DFT results

amorphous 4:1:1 indium-gallium-zinc oxide, random O atom, defect-free | r²SCAN with half a core hole (remark: such values missed their lab check; a learned potential made the glass) | E_centroid (O K-edge XAS, 528–548 eV, 1 eV broadening, calibrated to expt. ZnO peak, avg. of 56 sites) 538.54 eV | normalized first moment of the O K-edge XAS over 528–548 eV (1 eV broadening, energy axis aligned to the experimental ZnO peak, lowest of 56 sites) 537.66 eV | highest of 56 site-resolved oxygen K-edge absorption centroids (taken from 528 to 548 eV, spectra broadened by 1 eV and calibrated to the experimental ZnO peak) 539.32 eV | 1-standard-deviation spread in the center of gravity of the O K-edge absorption spectrum over 56 sites 0.36 eV | centre of gravity of the oxygen K-edge absorption spectrum in the range 528–548 eV (broadened by 1 eV, calibrated to the experimental ZnO peak), mean for the 9 sites with 2 In and 1 Ga nearest neighbours 538.63 eV
amorphous 5:1:6 indium-gallium-zinc oxide, random O atom, defect-free | r²SCAN with half a core hole (remark: such values missed their lab check; a learned potential made the glass) | centre of gravity of the oxygen K-edge absorption spectrum in the range 528–548 eV (broadened by 1 eV, calibrated to the experimental ZnO peak), mean for the 10 sites with 3 In and 1 Zn nearest neighbours 538.43 eV | spectral center of mass of the oxygen K-edge XAS within 528–548 eV, after 1 eV broadening and alignment to the measured ZnO peak, mean over the 3 oxygen sites 4-fold coordinated by indium 538.44 eV | O K-edge NEXAFS centroid position (528 to 548 eV, broadened by 1 eV, energy axis calibrated on the experimental ZnO peak, mean of the 5 absorbing sites with a first coordination shell of 1 In, 1 Ga and 2 Zn) 538.81 eV | centre of gravity of the oxygen K-edge absorption spectrum in the range 528–548 eV (broadened by 1 eV, calibrated to the experimental ZnO peak), mean for the 3 sites with 1 In and 2 Zn nearest neighbours 538.53 eV | centre of gravity of the oxygen K-edge absorption spectrum in the range 528–548 eV (broadened by 1 eV, calibrated to the experimental ZnO peak), mean for the 7 sites with 1 In and 3 Zn nearest neighbours 538.75 eV | spectral center of mass of the oxygen K-edge XAS within 528–548 eV, after 1 eV broadening and alignment to the measured ZnO peak, mean over the 3 oxygen sites 4-fold coordinated by zinc 538.91 eV
amorphous In-Ga mixed oxide with a molar In-to-Ga ratio of 2:1, random O atom, defect-free | r²SCAN with a full core hole (remark: such values missed their lab check; a learned potential made the glass) | highest of 64 site-resolved oxygen K-edge absorption centroids (taken from 528 to 548 eV, spectra broadened by 1 eV and calibrated to the experimental ZnO peak) 538.95 eV | 1-standard-deviation spread in the center of gravity of the O K-edge absorption spectrum over 64 sites 0.26 eV | centre of gravity of the oxygen K-edge absorption spectrum in the range 528–548 eV (broadened by 1 eV, calibrated to the experimental ZnO peak), mean for the 10 sites with 2 In and 1 Ga nearest neighbours 538.45 eV | centre of gravity of the oxygen K-edge absorption spectrum in the range 528–548 eV (broadened by 1 eV, calibrated to the experimental ZnO peak), mean for the 10 sites with 2 In and 2 Ga nearest neighbours 538.56 eV | spectral center of mass of the oxygen K-edge XAS within 528–548 eV, after 1 eV broadening and alignment to the measured ZnO peak, mean over the 7 oxygen sites 3-fold coordinated by indium 538.28 eV | centre of gravity of the oxygen K-edge absorption spectrum in the range 528–548 eV (broadened by 1 eV, calibrated to the experimental ZnO peak), mean for the 18 sites with 3 In and 1 Ga nearest neighbours 538.39 eV
amorphous 1:3:6 indium-gallium-zinc oxide, O atom (of those within 4 Å) whose 1s level changes most at an O vacancy (charge +2) | LAK with a full core hole on r²SCAN geometries (remark: such values missed their lab check; a learned potential made the glass; some sites aren't minima in HSE06; most sites include a lasting rearrangement of the glass) | centre of gravity of the oxygen K-edge absorption spectrum in the range 528–548 eV (broadened by 1 eV, calibrated to the experimental ZnO peak), mean for the 3 sites with 1 Ga and 2 Zn nearest neighbours 538.70 eV | centre of gravity of the oxygen K-edge absorption spectrum in the range 528–548 eV (broadened by 1 eV, calibrated to the experimental ZnO peak), mean for the 6 sites with 1 Ga and 3 Zn nearest neighbours 538.48 eV | O K-edge NEXAFS centroid position (528 to 548 eV, broadened by 1 eV, energy axis calibrated on the experimental ZnO peak, mean of the 4 absorbing sites with a first coordination shell of 1 In, 1 Ga and 1 Zn) 538.46 eV | O K-edge NEXAFS centroid position (528 to 548 eV, broadened by 1 eV, energy axis calibrated on the experimental ZnO peak, mean of the 7 absorbing sites with a first coordination shell of 1 In, 1 Ga and 2 Zn) 538.47 eV | centre of gravity of the oxygen K-edge absorption spectrum in the range 528–548 eV (broadened by 1 eV, calibrated to the experimental ZnO peak), mean for the 3 sites with 1 In and 3 Zn nearest neighbours 538.54 eV | spectral center of mass of the oxygen K-edge XAS within 528–548 eV, after 1 eV broadening and alignment to the measured ZnO peak, mean over the 3 oxygen sites 4-fold coordinated by zinc 538.46 eV
amorphous In-Ga oxide (In:Ga = 1:1), random O atom, defect-free | LAK with a full core hole on r²SCAN geometries (remark: such values missed their lab check; a learned potential made the glass) | spectral center of mass of the oxygen K-edge XAS within 528–548 eV, after 1 eV broadening and alignment to the measured ZnO peak, mean over the 3 oxygen sites 4-fold coordinated by indium 538.04 eV | centre of gravity of the oxygen K-edge absorption spectrum in the range 528–548 eV (broadened by 1 eV, calibrated to the experimental ZnO peak), mean for the 17 sites with 1 In and 2 Ga nearest neighbours 538.70 eV